Simulation summary

splitting of surface-bound Ru(CH₃C(CH)C(CH₂)CH₃)(CO)₃ into surface-bound Ru(CO)₃ and CH₃C(CH)C(CH₂)CH₃ on ruthenium(101̄1) / harmonic transition-state theory on optB88-vdW//rev-vdW-DF2 (remark: the same calculation in rev-vdW-DF2 missed its lab check on barriers; a ligand is bound by another atom than usual) / log10 of the reverse reaction rate per site in s⁻¹ at unit coverages and 300 °C 8.6
loss of one Br atom from adsorbed NbBr₂ to the surface, forming NbBr* and Br*, on Si-terminated NbSi₂(101̄2) / harmonic transition-state theory on rev-vdW-DF2 (remark: this method missed its lab check on barriers) / log10 of the reverse reaction rate per site in s⁻¹ at unit coverages and 300 °C 9.0
O₃* dissociation to O₂* + O* on Cl/Rh(111) with 6.0 Cl atoms/nm², simulation cell of 1.01 nm² in the surface plane / harmonic transition-state theory on r2SCAN+rVV10//rev-vdW-DF2 (remark: the same calculation in rev-vdW-DF2 missed its lab check on clean surfaces' barriers; the saddle has no imaginary mode on a rigid slab; the saddle is mainly another motion than the bond's breaking; the slab's lower magnetic state isn't used) / log10 of the reverse reaction rate per site in s⁻¹ at unit coverages and 300 °C -6.7 / log10 of the unblocked reaction probability per gas-surface encounter at 300 °C (no blocking by the layer) 0.0
ligand-loss step on Al/Rh-terminated RhAl(110) (Rh(CH₃CH(CH₂)CH₃)F₅* → RhF₅* + CH₃CH(CH₂)CH₃*) / harmonic transition-state theory on r2SCAN+rVV10//rev-vdW-DF2 (remark: the same calculation in rev-vdW-DF2 missed its lab check on barriers; only an estimate, as no saddle converged; a reactant or product has no intact minimum) / log10 of the reverse reaction rate per site in s⁻¹ at unit coverages and 300 °C -6.5
bond scission of adsorbed WI₂ that gives WI* and I* on tungsten (110) / harmonic transition-state theory on r2SCAN+rVV10//rev-vdW-DF2 (remark: the same calculation in rev-vdW-DF2 missed its lab check on barriers; a pose with a barely broken bond is lower; a lower minimum than the products' lies just after the saddle; the path may not begin at the reactant's pose) / log10 of the reverse reaction rate per site in s⁻¹ at unit coverages and 300 °C 10.5
BF₂* dissociation to BF* + F* on B/Mo(321) with 23.4 B atoms/nm², simulation cell of 1.11 nm² in the surface plane / harmonic transition-state theory on rev-vdW-DF2 (remark: this method missed its lab check on clean surfaces' barriers; the surface itself rearranges; the layer rearranges into a lower form than its reference; the layer has a lower arrangement that the search missed; the barrier may be too high, as the path starts above the reactants' lowest state) / log10 of the reverse reaction rate per site in s⁻¹ at unit coverages and 300 °C 4.8
ScI₃_ad → ScI₂_ad + I_ad on the (010) facet of ScSi terminated by both Sc and Si (axis lengths c < a < b) / harmonic transition-state theory on r2SCAN+rVV10//rev-vdW-DF2 (remark: the same calculation in rev-vdW-DF2 missed its lab check on barriers; the program warned about an electronic state) / log10 of the reverse reaction rate per site in s⁻¹ at unit coverages and 300 °C 9.0
formation of Mo(HI)(NH)* from Mo(NH₂)I* on the Mo/N-terminated (001) surface of β-Mo₂N / harmonic transition-state theory on rev-vdW-DF2 (remark: this method missed its lab check on barriers; a lower path, on which other bonds change too, may exist; the barrier may be too low, as DFT didn't follow the whole path) / lg(k_rev/s⁻¹) at 300 °C 5.1
AlH(CH₃)₂F* + TiF₃* -> Al(CH₃)₂F* + TiHF₃* on γ-TiAl(110) with Al termination / harmonic transition-state theory on rev-vdW-DF2 (remark: this method missed its lab check on barriers) / log10 of the reverse reaction rate per site in s⁻¹ at unit coverages and 300 °C 9.2
reaction TiCl4* + SiH3* → TiCl3* + SiH3Cl* on Si-terminated C49-TiSi2(021) (axes a < c < b) / harmonic transition-state theory on rev-vdW-DF2 (remark: this method missed its lab check on barriers; the surface itself rearranges; DFT didn't follow the whole path) / log10 of the reverse reaction rate per site in s⁻¹ at unit coverages and 300 °C 5.8
reaction of adsorbed Al(C₂H₅) with adsorbed H to form adsorbed Al and adsorbed C₂H₆ on Al-terminated RuAl(100) / harmonic transition-state theory on rev-vdW-DF2 (remark: this method missed its lab check on barriers) / log10 of the reverse reaction rate per site in s⁻¹ at unit coverages and 300 °C -1.5
dissociation of adsorbed SiH₃SiH₂SiH₂ into adsorbed SiH₃SiH₂ and SiH₂ on the Si-terminated CoSi₂(111) surface / harmonic transition-state theory on optB88-vdW//rev-vdW-DF2 (remark: the same calculation in rev-vdW-DF2 missed its lab check on barriers; a bond is so stretched that an adsorbate may be little more than its pieces) / log10 of the reverse reaction rate per site in s⁻¹ at unit coverages and 300 °C 3.9
the reaction Si2H6* → SiH3SiH2* + H* on Si-terminated MnP-type RhSi(011) (axes b < a < c) / harmonic transition-state theory on r2SCAN+rVV10//rev-vdW-DF2 (remark: the same calculation in rev-vdW-DF2 missed its lab check on barriers; an adsorbate has partly split; no saddle, as the path falls straight to the products) / log10 of the reverse reaction rate per site in s⁻¹ at unit coverages and 300 °C 2.1
the reaction CH3C(CH3)O* + O* → CH3C(CH2)O* + OH* on Cu(111) / harmonic transition-state theory on RPBE//rev-vdW-DF2 / log10 of the reverse reaction rate per site in s⁻¹ at unit coverages and 300 °C 11.9
SiI₃(ads) → SiI₂(ads) + I(ads) on Si-terminated tetragonal WSi₂(112) / harmonic transition-state theory on RPBE//rev-vdW-DF2 (remark: a pose with a barely broken bond is lower) / log10 of the reverse reaction rate per site in s⁻¹ at unit coverages and 300 °C 5.2
*NiCl₂ + *SiCl₃ → *NiCl + *SiCl₄ on the mixed Ni/Si-terminated NiSi(111) surface / harmonic transition-state theory on optB88-vdW//rev-vdW-DF2 (remark: the same calculation in rev-vdW-DF2 missed its lab check on barriers; further bonds break past the saddle) / log10 of the reverse reaction rate per site in s⁻¹ at unit coverages and 300 °C 13.1
reaction CH* → C* + H* on Al/Sc-terminated Al3Sc(111) precovered with 14.6 N per nm², simulation cell of 1.16 nm² in the surface plane / harmonic transition-state theory on optB88-vdW//rev-vdW-DF2 (remark: the same calculation in rev-vdW-DF2 missed its lab check on clean surfaces' barriers; the surface itself rearranges; the layer rearranges into a higher form than its reference, and a lower one may exist; the layer rearranges into a lower form than its reference; the layer has a lower arrangement that the search missed; the barrier may be too high, as the path starts above the reactants' lowest state; counts from the reactant's rearranged layer; may include a further rebuilding of the surface) / log10 of the reverse reaction rate per site in s⁻¹ at unit coverages and 300 °C -11.5
the reaction AlFI2* → AlFI* + I* on Al/Co-terminated CoAl(110) / harmonic transition-state theory on RPBE//rev-vdW-DF2 (remark: a bond is so stretched that an adsorbate may be little more than its pieces) / log10 of the reverse reaction rate per site in s⁻¹ at unit coverages and 300 °C 6.8
CuI_ads → Cu_ads + I_ads on θ-CuAl₂(001), Al-terminated / harmonic transition-state theory on r2SCAN+rVV10//rev-vdW-DF2 (remark: the same calculation in rev-vdW-DF2 missed its lab check on barriers; the surface itself rearranges; the saddle has no imaginary mode on a rigid slab) / log10 of the reverse reaction rate per site in s⁻¹ at unit coverages and 300 °C 11.3
reaction chain-C6* → CCCCC* + C* on Co/Si-terminated CoSi(100), chain-C6: a chain of bare carbon atoms / harmonic transition-state theory on RPBE//rev-vdW-DF2 (remark: the surface itself rearranges; the barrier may be far too high, as the path may not begin at the reactant's lowest pose) / log10 of the reverse reaction rate per site in s⁻¹ at unit coverages and 300 °C 9.7
the reaction Al(CH3)2ClI* → Al(CH3)2I* + Cl* on Al-terminated Al3Ti(110) / harmonic transition-state theory on rev-vdW-DF2 (remark: this method missed its lab check on barriers; an adsorbate has partly split; a lower path, on which other bonds change too, may exist) / log10 of the reverse reaction rate per site in s⁻¹ at unit coverages and 300 °C 6.5
bond scission in SiBrI₃* yielding SiBrI₂* + I* on hexagonal MoSi₂(101̄1) terminated by Si atoms / harmonic transition-state theory on rev-vdW-DF2 (remark: this method missed its lab check on barriers; the surface itself rearranges) / log10 of the reverse reaction rate per site in s⁻¹ at unit coverages and 300 °C -3.6
reaction Ta((CH3)3CN)(N(CH3)2)3* → Ta(N(CH3)2)3* + (CH3)3CN* on Si-terminated TaSi2(10-12) / harmonic transition-state theory on RPBE//rev-vdW-DF2 / log10 of the reverse reaction rate per site in s⁻¹ at unit coverages and 300 °C -12.0 / log10 of the reactive sticking coefficient at 300 °C -27.4
Ti(NH₃)F₄* → TiF₄* + NH₃* on N/Ti-terminated TiN(100) / harmonic transition-state theory on optB88-vdW//rev-vdW-DF2 (remark: the same calculation in rev-vdW-DF2 missed its lab check on barriers; a lower minimum than the products' lies just after the saddle) / log10 of the reverse reaction rate per site in s⁻¹ at unit coverages and 300 °C 4.8